DFT results

At the r²SCAN+rVV10 level, tetragonal CuMg2GaSe4 (I-42m) shows a shear elastic modulus of 22 GPa and an E of 58 GPa.

According to r²SCAN, cubic Sc2OsCd (Fm-3m) has a shear elastic modulus of 43 GPa and an E of 116 GPa.

According to r²SCAN, monoclinic Mg7Si8O22(O2) (C2/m) has a shear elastic modulus of 49 GPa and an E of 125 GPa.

At the r²SCAN+rVV10 level, rhombohedral ordered PbTe0.5S0.5 (R-3m) shows a shear elastic modulus of 29 GPa and an E of 74 GPa.

At the r²SCAN level, G-phase Ta6Ni16Ge7 shows a shear elastic modulus of 103 GPa and an E of 269 GPa.

At the r²SCAN+rVV10 level, monoclinic HfTe3 (P21/m) shows a shear elastic modulus of 20 GPa and an E of 50 GPa.

At the r²SCAN+U level, orthorhombic CaNi2Fe(PO4)3 (Imma) shows a shear elastic modulus of 66 GPa and an E of 167 GPa.

According to r²SCAN+rVV10, tetragonal FeIr4 (I4/m) has a shear elastic modulus of 184 GPa and an E of 466 GPa.

According to r²SCAN+rVV10, orthorhombic CsZnInSe3 (Cmcm) has a shear elastic modulus of 18 GPa and an E of 44 GPa.

At the r²SCAN level, monoclinic Zr4Al2S (C2/m) shows a shear elastic modulus of 56 GPa and an E of 146 GPa.

According to r²SCAN+rVV10, triclinic (CH7N4)(C3H2O5N5) (P-1) has a shear elastic modulus of 12 GPa and an E of 31 GPa.

At the GGA-PBEsol level, orthorhombic W2Mo3Si3 (Ibam) shows a shear elastic modulus of 132 GPa and an E of 341 GPa.

According to r²SCAN+rVV10, orthorhombic Zr3CuO (Cmcm) has a shear elastic modulus of 71 GPa and an E of 185 GPa.

According to GGA-PBEsol, monoclinic Ti2V2C3 (C2/m) has a shear elastic modulus of 156 GPa and an E of 377 GPa.

At the r²SCAN level, monoclinic Ag2CdSiO4 (Pc) shows a shear elastic modulus of 12 GPa and an E of 33 GPa.

At the GGA-PBEsol level, monoclinic ordered Hf1.5Zr0.5N (C2/m) shows a shear elastic modulus of 79 GPa and an E of 205 GPa.